{"compound": "AuCl", "space_group": "Ibam, No. 72", "method": "DFT (r2SCAN)", "magnetic moment [μB per atom]": 0.00}
{"compound": "RbHgCl3", "space_group": "R-3c, No. 167", "method": "DFT (r2SCAN)", "density [g/cm³]": 3.44, "energy above competing phases [meV/atom]": 89, "cohesive energy [eV/atom]": 2.35}
{"compound": "LaYO2I2", "space_group": "P2_1/m, No. 11", "method": "HSE06+D3", "formation energy [eV per atom]": -2.99}
{"compound": "PmMg14SnBi9", "space_group": "P-1", "method": "DFT (r2SCAN)", "remark": "4f levels left out", "computed band gap [eV]": 0.26}
{"compound": "MnPO4·6H2O", "space_group": "Cc, No. 9", "method": "r2SCAN+U+rVV10", "formation energy [eV per atom]": -1.37}
{"compound": "NaB2CN", "space_group": "Pmc21", "method": "DFT (r2SCAN)", "volume [Å³ per atom]": 10.6}
{"compound": "chalcopyrite CaGeN2", "method": "DFT (r2SCAN)", "electronic permittivity by r2SCAN": 5.19}
{"compound": "As4O9F2", "space_group": "I4/m, No. 87", "method": "r2SCAN+D4", "density [g/cm³]": 3.99, "energy above competing phases [meV/atom]": 26}
{"compound": "PbBe(OH)4", "space_group": "C2, No. 5", "method": "r2SCAN+rVV10", "density [g/cm³]": 5.35, "cohesive energy [eV/atom]": 4.24}
{"compound": "ErRh2Si", "space_group": "R-3m, No. 166", "method": "DFT (PBE)", "bulk modulus [GPa]": 161}
{"compound": "Na4Fe2O5", "space_group": "P-1, No. 2", "system": "double counting: following, kelvin: 600", "method": "PBEsol+DMFT at 600 K", "magnetic ions' share of the states at the poorer edge of the gap by DMFT, taken as 0 if there is no gap or a wide band sets it [%]": 43}
{"compound": "LiFe3OsO8", "space_group": "Cm", "method": "DFT (r2SCAN)", "magnetic moment [μB per atom]": 0.00}